{"formula": "In2Ge3S3Te3", "sg": "R3m", "xc": "r²SCAN+SOC", "electronic DOS in a window of about ±0.4 eV centered on the Fermi energy [states/eV per atom]": 0.206}
{"formula": "delta3-MoN", "case": "pressurized to 5 GPa", "xc": "PBEsol", "electronic DOS in a window of about ±0.4 eV centered on the Fermi energy [states/eV per atom]": 0.405}
{"formula": "triclinic Ni13Pd2", "sg": "#2", "xc": "HSE06", "electronic DOS in a window of about ±0.4 eV centered on the Fermi energy [states/eV per atom]": 0.332, "spin polarization around the Fermi energy [%]": -37.86, "largest local spin magnetic moment μ_spin [Bohr magnetons]": 1.046}
{"formula": "YMnC2", "sg": "Cmcm", "case": "spins up-down-up-down", "xc": "LDA", "electronic DOS in a window of about ±0.4 eV centered on the Fermi energy [states/eV per atom]": 0.653, "largest local spin magnetic moment μ_spin [Bohr magnetons]": 0.692}
{"formula": "Co3RuNi4Si4", "sg": "Pm", "xc": "PBEsol", "remark": "doubtful: the cells may be in different spin or electronic states, so their differences needn't come from the stated change", "electronic DOS in a window of about ±0.4 eV centered on the Fermi energy [states/eV per atom]": 0.779}
{"formula": "trigonal Au2GeSe3", "sg": "#157", "xc": "TASK", "electronic DOS in a window of about ±0.4 eV centered on the Fermi energy [states/eV per atom]": 0.452}
{"formula": "trigonal ordered Hf0.25Zr0.75P", "sg": "#164", "xc": "MS0", "electronic DOS in a window of about ±0.4 eV centered on the Fermi energy [states/eV per atom]": 0.291}
{"formula": "cubic PbPtSr", "sg": "#198", "case": "(001)-plane biaxial strain: +1.5%", "xc": "TASK", "electronic DOS in a window of about ±0.4 eV centered on the Fermi energy [states/eV per atom]": 0.414}
{"formula": "cubic PbCo4Fe8Ge3", "sg": "#215", "xc": "r2SCAN", "electronic DOS in a window of about ±0.4 eV centered on the Fermi energy [states/eV per atom]": 0.655, "spin polarization around the Fermi energy [%]": -41.72, "GH [GPa]": 67.03, "E_VRH [GPa]": 176.7, "elastic stiffness constant C11 [GPa]": 198.4, "elastic stiffness constant C12 [GPa]": 143.5}
{"formula": "trigonal Sn2InAuNi8", "sg": "#156", "case": "pressurized to 4 GPa", "xc": "PBEsol", "electronic DOS in a window of about ±0.4 eV centered on the Fermi energy [states/eV per atom]": 0.845}
{"formula": "tetragonal Mo3NbTa2", "sg": "#139", "case": "(001) in-plane biaxial strain of -2.25%, no out-of-plane cell relaxation", "xc": "mTASK", "electronic DOS in a window of about ±0.4 eV centered on the Fermi energy [states/eV per atom]": 0.603}
{"formula": "orthorhombic Pt6MnLi5", "sg": "#71", "case": "non-spin-polarized", "xc": "AM05", "electronic DOS in a window of about ±0.4 eV centered on the Fermi energy [states/eV per atom]": 0.747}
{"formula": "TaTcIrAl", "sg": "P4/nmm", "xc": "r2SCAN", "remark": "doubtful", "electronic DOS in a window of about ±0.4 eV centered on the Fermi energy [states/eV per atom]": 0.244}
{"formula": "hexagonal MoZnN2", "sg": "#187", "xc": "LDA", "electronic DOS in a window of about ±0.4 eV centered on the Fermi energy [states/eV per atom]": 0.375}
{"formula": "trigonal Sn4Pt", "sg": "#152", "xc": "PBEsol", "electronic DOS in a window of about ±0.4 eV centered on the Fermi energy [states/eV per atom]": 0.394, "GH [GPa]": 27.71, "E_VRH [GPa]": 74.09, "elastic stiffness constant C11 [GPa]": 110.6, "elastic stiffness constant C12 [GPa]": 60.20, "elastic stiffness constant C13 [GPa]": 56.00}
{"formula": "monoclinic Y4GeSe3", "sg": "#13", "case": "at the lattice parameters of Sc4GeSe3", "xc": "r2SCAN", "electronic DOS in a window of about ±0.4 eV centered on the Fermi energy [states/eV per atom]": 0.282}
{"formula": "BAlPSb", "sg": "Pmm2", "xc": "r2SCAN", "electronic DOS in a window of about ±0.4 eV centered on the Fermi energy [states/eV per atom]": 0.258}
{"formula": "orthorhombic InAl2Fe3Co6", "sg": "#71", "case": "-0.75% strain applied along the [100] axis", "xc": "HSE06", "electronic DOS in a window of about ±0.4 eV centered on the Fermi energy [states/eV per atom]": 0.321, "spin polarization around the Fermi energy [%]": -23.78, "largest local spin magnetic moment μ_spin [Bohr magnetons]": 3.210}
{"formula": "tetragonal Au4S3", "sg": "#141", "case": "at the lattice parameters of Cu4S3", "xc": "PBEsol", "electronic DOS in a window of about ±0.4 eV centered on the Fermi energy [states/eV per atom]": 0.407}
{"formula": "tetragonal Al8Ru2Ni3Rh3", "sg": "#123", "case": "ordered P4/mmm structure with 50% unlike-atom pairs", "xc": "r²SCAN+rVV10", "electronic DOS in a window of about ±0.4 eV centered on the Fermi energy [states/eV per atom]": 0.324}
{"formula": "monoclinic Zr5VC6", "sg": "#12", "xc": "BEEF-vdW", "electronic DOS in a window of about ±0.4 eV centered on the Fermi energy [states/eV per atom]": 0.293}
{"formula": "orthorhombic Pd5Fe3", "sg": "#65", "case": "non-spin-polarized", "xc": "PBEsol+SOC", "electronic DOS in a window of about ±0.4 eV centered on the Fermi energy [states/eV per atom]": 2.188}
{"formula": "rhombohedral Ni3Co6NbTi2", "sg": "#160", "xc": "PBEsol", "electronic DOS in a window of about ±0.4 eV centered on the Fermi energy [states/eV per atom]": 1.124}
{"formula": "trigonal AlCo3Mn5Nb3", "sg": "#156", "xc": "PBEsol", "electronic DOS in a window of about ±0.4 eV centered on the Fermi energy [states/eV per atom]": 1.199, "GH [GPa]": 99.17, "E_VRH [GPa]": 263.4, "elastic stiffness constant C11 [GPa]": 404.7, "elastic stiffness constant C12 [GPa]": 185.1, "elastic stiffness constant C13 [GPa]": 180.2}
{"formula": "orthorhombic ordered Ru2Si0.5Ge0.5", "sg": "#26", "xc": "HSEsol", "electronic DOS in a window of about ±0.4 eV centered on the Fermi energy [states/eV per atom]": 0.520}
{"formula": "trigonal WMoBaO6", "sg": "#163", "xc": "r2SCAN", "electronic DOS in a window of about ±0.4 eV centered on the Fermi energy [states/eV per atom]": 0.267, "spin polarization around the Fermi energy [%]": 99.24, "largest local spin magnetic moment μ_spin [Bohr magnetons]": 1.571, "total-energy difference E − E(ordered P312) [meV per atom]": 0.050}
{"formula": "monoclinic VTaSi6C8", "sg": "#6", "case": "-1.5% strain applied along the [100] axis", "xc": "optB88-vdW", "electronic DOS in a window of about ±0.4 eV centered on the Fermi energy [states/eV per atom]": 0.241, "spin polarization around the Fermi energy [%]": 3.00, "largest local spin magnetic moment μ_spin [Bohr magnetons]": 0.545}
{"formula": "monoclinic Y3PS2", "sg": "#12", "case": "Immm configuration", "xc": "optB88-vdW", "electronic DOS in a window of about ±0.4 eV centered on the Fermi energy [states/eV per atom]": 0.375}
{"formula": "orthorhombic Ir2Mo5VZr4", "sg": "#38", "case": "+2.4% [100]/[001] shear strain", "xc": "r2SCAN", "electronic DOS in a window of about ±0.4 eV centered on the Fermi energy [states/eV per atom]": 0.761, "strain energy per atom [meV per atom]": 2.027, "tangential stress [GPa]": 1.539}
{"formula": "monoclinic MoAsP", "sg": "#13", "case": "at the lattice parameters of NbAsP", "xc": "PBEsol", "electronic DOS in a window of about ±0.4 eV centered on the Fermi energy [states/eV per atom]": 0.427}
{"formula": "trigonal TiNi", "sg": "#147", "xc": "HSE06", "electronic DOS in a window of about ±0.4 eV centered on the Fermi energy [states/eV per atom]": 0.731}
{"formula": "trigonal Mo2VSn2S10", "sg": "#164", "xc": "LDA", "electronic DOS in a window of about ±0.4 eV centered on the Fermi energy [states/eV per atom]": 0.448, "spin polarization around the Fermi energy [%]": 29.51, "largest local spin magnetic moment μ_spin [Bohr magnetons]": 1.379}